Simulation summary

[HSE06] ScAlN2 in R-3m, (10-10) surface, 5.3 Å film: ionization energy = 5.03 eV